r2SCAN-D4//ωB97X-D3(BJ) run on initial complex of Al(C2H5)2(CH3) with Zn(C2H5)2 on the gas-phase ligand-exchange pathway to Al(C2H5)3 + Zn(C2H5)(CH3), singlet (remark: not checked against measurements) finished: relative enthalpy at 298 K (vs. separated reactants) = -49.6 kJ mol⁻¹
DFT-r2SCAN run on cubic BaSnO3 (space group Pm-3m), decohesion between adjacent (100) planes, cubic perovskite structure, cut between atomic planes 2.07 Å apart, with Ba and O outermost on one side and Sn and O on the other (remark: not checked against measurements) finished: σ_max of the rigid traction–separation curve = 18.7 GPa, crack opening at the maximum of the traction–separation curve = 0.41 angstrom
DFT-r2SCAN run on O vacancy plus added NH near the interface between amorphous Al2O3 and the amorphous InGaZnO4 beneath it, 0.2 Å into the amorphous InGaZnO4 from interface 1 (remark: one site in one model; the passivant doesn't stay bonded at the defect; this method missed its lab check) finished: length of the O-H bond, charge +5 = 0.970 angstrom, harmonic O-H bond-stretching frequency, q = +5 = 3648 cm-1, anharmonic O–H stretch-mode frequency at charge state +5 = 3450 cm-1, harmonic ν(O-D) at q = +5 = 2656 cm-1, ν_anh(O-D), charge +5 = 2550 cm-1
HSE06 at r2SCAN's lattice run on bixbyite In2O3 (space group Ia-3), Al on In's site next to Mo on In's site, charge +3, C1 symmetry, local vibrational mode: the 2nd highest of 3 found about its light atoms, mostly of atoms other than the defect's Al, in a phonon gap (remark: its lab check passed, but had no case like this; the structure may be metastable in r2SCAN; further local modes may be missing) finished: vibrational frequency in the harmonic approximation = 278 cm-1
r2SCAN on r2SCAN+rVV10 geometries run on clean (110) surface of tantalum, adsorbed product of the step RuCp2 → Ru(C5H5)* + C5H5*, coverage 0.81 per nm² (remark: the product may have lower forms) finished: adsorbate-modified work function = 4.00 eV
ωB97M(2) with measured sublimation enthalpies run on reaction Pt(acac)2(g) + 3/2 SiH4(g) → Pt(s) + 3/2 SiH3OC(CH3)(CHC(CH3)(O))(g) + 1/2 CH3C(CH2)OH(g) + 1/4 C2H4(g) + 1/2 HCHO(g), acac: acetylacetonate (remark: the same calculation in ωB97M-V missed its lab check) finished: reaction enthalpy ΔH at T = 298 K = -1.25 eV
harmonic transition-state theory on r2SCAN+rVV10//rev-vdW-DF2 run on reaction AlH(iPr-amd)* → Al(iPr-amd)* + H* on Co(0001), iPr-amd: N,N'-diisopropylacetamidinate (remark: the same calculation in rev-vdW-DF2 missed its lab check on barriers; its magnetic state may differ from rev-vdW-DF2's) finished: log10(k1/s⁻¹), forward step, T = 200 °C = 8.5, log10(k1/s⁻¹), forward step, T = 300 °C = 9.3, log10(k1/s⁻¹), forward step, T = 400 °C = 9.8
rev-vdW-DF2 run on (0001)-oriented α-Al2O3 with a hydroxylated surface (15.3 bridging OH sites/nm²), ordered monolayer of the silanetriol C6H3F5O3Si (O-H* + R-Si(OH)3 → O-Si(OH)2R* + H2O, R = pentafluorophenyl), 3.41 molecules per nm², 2 per cell (remark: this kind of calculation missed its lab check; such tilts were far too large; the silanes aren't cross-linked) finished: average angle between the molecular tails and the surface normal = 33 degrees
ωB97X-D3(BJ) run on gas-phase protolysis MoH2(EtCp)2 + HI → MoH2(EtCp)I + EtCpH, EtCpH: 1-ethylcyclopentadiene finished: internuclear separation of the reacting Mo–C bond in the first reactant = 2.22 angstrom, Mayer bond order in reactant 1 of the Mo–C bond involved in the reaction = 2.37, Mo Hirshfeld charge (first reactant) = 0.35 e, separation between the H and I atoms of the second reactant's reacting bond = 1.61 angstrom, Mayer bond order of the reacting H-I bond in the second reactant = 0.99
r2SCAN+rVV10 run on GeSe2 glass, reaction Se-Se + HBr → Se-Br + H-Se of one molecule with one Se-Se bond, at one 2.34 Å bond picked as typical, with the attacked Se bonded to 1 Se and 1 Ge, and the leaving Se to 1 Se and 1 Ge at an angle of 102° to the bond, before the molecule comes (remark: a learned potential made the glass) finished: q_Bader(attacked Se) = -0.24 e, Bader charge of the leaving selenium = -0.22 e
PW6B95-D3(BJ)//ωB97X-D3(BJ) run on gas-phase ligand exchange Co(Me-amd)2 + Al(CH3)3 → Co(Me-amd)(CH3) + Al(Me-amd)(CH3)2, Me-amd: N,N'-dimethylacetamidinate (remark: not checked against measurements) finished: ΔrH(298 K) = -35.2 kJ mol⁻¹
r2SCAN+rVV10 on rev-vdW-DF2 geometries run on bare Au(111), ordered monolayer of the carboxylic acid C7H6O2 (R-COOH → RCOO* + ½ H2, R = phenyl), 3.92 molecules per nm², 2 per cell (remark: this kind of calculation missed its lab check; such changes were mostly too negative; without the herringbone reconstruction) finished: work function change upon coating = -0.91 eV
PBEsol ΔSCF on r2SCAN geometries run on HfZrO4 (space group Pc), Ga_Hf-La_Zr associate, polar orthorhombic phase, Hf and Zr in alternate (001) planes, charge -2, atom: Ga with 6 O at 1.88 to 2.44 Å, part of the defect (remark: such values missed their lab check, which had only other elements) finished: Ga 2p XPS chemical shift vs. Ga on the Hf site (q = -1) = -0.18 eV
DD-RSH-CAM run on tetragonal InAlP2 (space group P-4m2), Re_Al finished: zero-phonon line energy E_ZPL for capture of an electron by the defect with charge +1 = 1.60 eV, relaxation energy for electron capture in charge state +1 = 0.11 eV, photoluminescence peak energy for radiative recombination of a conduction-band electron with the defect in charge state +1 = 1.49 eV, full width at half maximum of the emission band at 300 K for electron capture at charge +1 = 0.17 eV
rev-vdW-DF2//r2SCAN+rVV10 run on SiHMe3 adsorbed on fluorinated rutile TiO2(110), with 5.2 terminal F and 5.2 bridging F per nm², coverage 0.87 per nm², reacted: split into SiC2H6F2 (with F2 from the surface, unbound) and CH4 (unbound), 1 Si-H and 1 Si-C bonds opened and 1 C-H bond formed (remark: not checked against measurements; electrons probably enter the slab's conduction band, so it's sensitive to the cell and method; depends on the slab's thickness; the surface is metastable, as it has a lower form; other products may be lower) finished: adsorption energy of the reacted state relative to the gas-phase molecule (negative if exothermic) = -3.25 eV
RPBE on rescaled r2SCAN geometries run on orthorhombic HfSi2 (space group Cmcm), freestanding [001]-oriented nanowire, 0.58 nm in diameter,, 6 atoms per repeat, as Hf2Si4 (remark: a lower magnetic state may have been missed) finished: maximum atomic magnetic moment = 0.00 Bohr magnetons
DFT-HSE06 run on diamond-cubic Ge (space group Fd-3m), vacancy of Ge next to interstitial F, at the measured lattice, charge 0, spin 1/2, about Cs symmetry, nucleus: Ge with 4 Ge at 2.44 to 2.47 Å, 6.08 Å from the atom with the most spin, mean of 2 alike (remark: sensitive to the k-mesh) finished: site spin magnetisation (Voronoi-cell integration) = 0.016 electrons, atomic s spin population ρs (PAW sphere) = 0.004 electrons, l = 1 component of the spin population in the atom's PAW sphere = 0.006 electrons
DFT-r2SCAN run on amorphous Ga-Zn oxide (Ga:Zn = 1:5), Zn atom (bonded to 3 O at 1.89 to 1.92 Å), defect-free, quenched sample 3 (remark: such values missed their lab check; a learned potential made the glass) finished: ⁶⁷Zn C_Q = 52.1 MHz, electric-field-gradient (EFG) asymmetry η = 0.23
rev-vdW-DF2 on r2SCAN+rVV10 geometries run on Sc2O3 glass, one triplet O2 molecule, at one cell's bottleneck, in a ring of 4 Sc and 4 O atoms, centred 1.84 Å from the nearest atom of the undisturbed glass, closest contact O to O 2.08 Å (remark: not checked against measurements; a learned potential made the glass; bonds of the glass change; the search can miss sites where the gas takes an electron or reacts; for the intact gas, which may also react with the glass; the gas is partly an ion, which semilocal DFT favours; some of the gas's spin passes to the glass; a lower path may be missing) finished: percolation barrier for permeation through the glass, measured from the free gas = 4.02 eV, energy barrier for diffusion along the easiest path through the glass (highest point minus lowest-energy site) = 2.68 eV
a mean-field microkinetic model on r2SCAN+rVV10//rev-vdW-DF2 (worse than guessing on published processes) run on thermal ALD of CuAl on Al/Cu-terminated η2-CuAl(001) (axes b < c < a) from Cu(hfac)(vtms), then AlH(CH3)2, doses: 10 Pa for 2 s then 100 Pa for 10 s, with 5 s purges, hfac: hexafluoroacetylacetonate, vtms: vinyltrimethylsilane, SiC5H12 (remark: this model missed its lab check; the precursor already loosens a ligand as it lands; the model has no sink for the precursor's carbon, so any that stays limits growth; some by-products' volatility is assumed; saturation is unsure, as dense layers rebuild the surface; the cycles deposit an excess of the co-reactant's metal, with solid Al2O3 favoured; the co-reactant alone keeps depositing its own metal) finished: net growth per cycle (GPC) of Al at 300 °C = 24000 atoms/nm², net growth per cycle (GPC) of Cu at 300 °C = 0.00 atoms/nm²
HISS run on sphalerite ZnSe, Se_Zn, net spin 0 μB at charge +2 and 1 μB at charge +1 (remark: a lower electronic state was found; the carrier changes its orbital on the way; such barriers missed their lab check, and real ones can be far lower) finished: Eb (Marcus), electron capture, q = +2 = 0.77 eV, classical barrier to hole trapping by the defect in charge state +1, from configuration-coordinate curves = 0.10 eV, Marcus activation energy for hole capture by the defect in charge state +1 = 0.10 eV
ωB97M-V/C-PCM//B3LYP-D4 with no outer waters run on aqueous half-reaction [TiOF2(OH)2]²⁻ + H2O + H⁺ + e⁻ ⇌ [TiF2(OH)3(H2O)]²⁻ (remark: the same calculation in ωB97M-V/SMD missed its lab check) finished: standard electrode potential relative to the standard hydrogen electrode (SHE) = -0.81 V
r2SCAN ΔSCF on r2SCAN+rVV10 geometries run on distorted cubic TaN(100) without adsorbates, Ti atom (bonded to 4 Cl, and to N and 2 Ta of the surface) of intact adsorbed TiCl4, coverage 0.65 per nm² (remark: its lab check passed, but had no case like this; the thin slab distorts; the surface is metastable, as it has a lower form; the slab is probably too thin, so it may be 0.4 eV off; its calibration, in a metal, may not carry over; less sure for a transition metal in a compound) finished: Ti 2p3/2 core-level binding energy relative to EF (calibrated against one experimental peak) = 454.48 eV
PBE0-D3(BJ)//ωB97X-D3(BJ) run on gaseous IrCp(NCMe), name: (acetonitrile)(cyclopentadienyl)iridium (remark: not checked against measurements) finished: ionization energy without geometry relaxation = 7.62 eV, AIE (cation rearranges) = 6.88 eV, EA (vertical) = 0.22 eV, VDE (anion) = 0.83 eV